crystal	space group	system	theory	remark	result
RbCuCd4As2	R-3m	-	DFT (PBE)	-	magnetization M 0.00 μB/atom
Pb2HgBr6	R-3	-	hybrid DFT (HSE06)	-	theoretical smallest direct band-gap energy E_g,dir 3.27 eV
Ho3SbO3	C2/m	-	DFT (r2SCAN)	4f moments left out	magnetization M 0.00 μB/atom
YRuB2	Pnma	-	DFT (r2SCAN)	-	Fermi speed 1.77 10⁵ m/s
chalcopyrite copper indium sulfide	-	-	DD-r²SCANH with spin-orbit coupling	-	minimum direct energy gap less the fundamental gap with the dielectric-dependent hybrid DD-r²SCANH 0.00 eV
LiCo2Ge	Fm-3m	-	DFT (r2SCAN)	-	Fermi speed 5.61 10⁵ m/s
Sr3SnS4	R3m	-	r²SCAN+rVV10	-	E_form -2.00 eV/atom
HfZrSn2O8	P2	-	DFT (r2SCAN)	-	highest hole effective mass in any crystal direction 9.20 m_e; energy separation between the highest and second-highest valence bands at the VBM k-point 0.11 eV; minimum CB to CB+1 separation ΔE_min around the CBM 1.22 eV; minimum splitting between the top two valence bands near the VBM 0.00 eV
β-bismuth oxide	-	-	DFT (r2SCAN)	-	high-frequency relative permittivity 5.72; minimum optical phonon frequency at q = 0 30 cm^-1; top of the phonon spectrum at Γ with the LO–TO correction applied 646 cm^-1; average frequency ω_avg of the polar lattice vibrations 82 cm^-1
KBaCePaO6	F-43m	-	the Bethe-Salpeter equation (on r²SCAN's bands)	-	S_1 exciton binding energy (BSE) 0.827 eV; exciton singlet–triplet splitting 222.9 meV
Cs2PdI2Br4	I4/mmm	-	r²SCAN+rVV10, averaged at 300 K	-	avg. m_h* 1.185 m_e
BePdF4	I-4	temperature: 300	DFT (r2SCAN)	-	phonon thermal conductivity κ_ph in the direction where it is highest, from the Boltzmann equation with r2SCAN at 300 K 10.78 W/(m K); smallest principal value of the lattice thermal conductivity tensor at 300 K calculated with the r²SCAN functional 2.83 W/(m K); maximum-to-minimum directional phonon thermal conductivity ratio at 300 K from the r²SCAN functional 3.8; r2SCAN-BTE orientationally averaged lattice thermal conductivity at 300 K in the isotopically pure limit 8.20 W/(m K); mean relative phonon linewidth at 300 K (r2SCAN) 1.8 %; Wigner coherence term as a fraction of the total lattice thermal conductivity at 300 K (r2SCAN, Boltzmann transport) 2 %